DFT results

With DFT (PBEsol), we obtain for a neutral S vacancy defect (next to 1 Hf and 2 V) in a sheet of VHfS2Se2 (36-site supercell, all Δμ = 0 relative to the elemental phases) a formation energy of 1.37 eV.
With DFT (PBEsol), we obtain for a neutral C interstitial in triclinic Nb5S2 (P-1, #2) (S-rich limit, 28-atom supercell) a formation energy of -0.72 eV.
Calculations on a neutral native S interstitial in orthorhombic AgLaSrS2Te (Cmcm, #63) (36-site supercell, all Δμ = 0 relative to the elemental phases) with HSE06 hybrid DFT yield a formation energy of 0.41 eV.
Calculations on a neutral native Tl interstitial in tetragonal MnTl2NaCl6 (I4/m, #87) (30-site supercell, all Δμ = 0 relative to the elemental phases) with DFT-LDA (remark: doubtful: it includes the strain energy of another functional's geometry) yield a formation energy of -0.51 eV.
With OFR2, we obtain for a neutral In vacancy defect (next to 10 In and 2 Sn) in rhombohedral SnIn5 (R32, #155) (Sn-rich limit, 24-atom supercell) (remark: doubtful: it includes the strain energy of another functional's geometry) a formation energy of 0.31 eV.
Calculations on a neutral Al interstitial in LiHg2AlSe4 (I-4) (40-atom cell, from the pure elements) with r²SCAN+SOC (remark: doubtful: it includes the strain energy of another functional's geometry) yield a formation energy of 1.53 eV.
Calculations on a neutral Al antisite on the As site (next to 1 Al and 3 Ga) in orthorhombic Al2Ga5As3Sb4 (Imm2, #44) (28-site supercell, all Δμ = 0 relative to the elemental phases) with r²SCAN+D4+SOC (remark: doubtful: it includes the strain energy of another functional's geometry) yield a formation energy of 2.59 eV.
With r2SCAN meta-GGA, we obtain for a neutral Cs vacancy defect (site 1 of 2) in orthorhombic Cs2SeS2 (Cmc21, #36) (40-site supercell, all Δμ = 0 relative to the elemental phases) a formation energy of 2.94 eV.
Calculations on a neutral Zr vacancy defect (site 1 of 2) in monoclinic Cr2Zr3N5 (C2/m, #12) (30-site supercell, all Δμ = 0 relative to the elemental phases) with DFT (PBEsol) yield a formation energy of 2.85 eV.
Calculations on a neutral Li interstitial in EuCl2 (Pnma) (24-atom cell, Eu-rich) with MACE-MPA-0 (machine-learned potential) yield a formation energy of 0.19 eV.
With r²SCAN+D4, we obtain for a neutral Au-on-Cd antisite in CsAuCdSe2 (C2/m) (30-atom cell, from the pure elements) a formation energy of 2.29 eV.
Calculations on a neutral Se vacancy in Li2HgSiSe4 (I-42m) (32-atom cell, from the pure elements) with SevenNet-l3i5 (machine-learned potential) yield a formation energy of 2.24 eV.
Calculations on a neutral Pd vacancy in SrMgPdSi2 (I-4m2) (25-atom cell, from the pure elements) with SevenNet-0 (machine-learned potential) yield a formation energy of 2.10 eV.
With SevenNet-l3i5 (machine-learned potential), we obtain for a neutral Hf antisite on the Sb site in trigonal ZrHfSbAs (P-3m1, #164) (32-site supercell, all Δμ = 0 relative to the elemental phases) a formation energy of 3.12 eV.
With vdW-DF, we obtain for a neutral Sr-on-La antisite in SrLaTi2O6 (Pmn21) (40-atom cell, from the pure elements) (remark: doubtful: it includes the strain energy of another functional's geometry) a formation energy of -0.05 eV.
Calculations on a neutral Sc vacancy defect (next to 3 S and 2 Se) in monoclinic Sc8Se3S4 (C2/m, #12) (30-site supercell, all Δμ = 0 relative to the elemental phases) with HSE06 hybrid DFT (remark: doubtful: it includes the strain energy of another functional's geometry) yield a formation energy of 0.81 eV.